Computed values

Task: estimate the DFT-PBEsol result for ordered K0.5Na0.5InBr2 (P2/m).
Answer: hole mass (harmonic mean over directions) 0.901 m_e, shear modulus (Hill average) 7.45 GPa, Young's modulus (Hill average) 19.77 GPa, highest zone-centre vibration of the computed cell 140.5 cm⁻¹, Poisson's ratio (Hill average) 0.328 and longitudinal speed of sound in a polycrystal 2.739 km/s

Task: estimate the r2SCAN+D3(BJ)-ATM result for ordered ZnS0.8Te0.2 (I-4).
Answer: hole mass (harmonic mean over directions) 0.382 m_e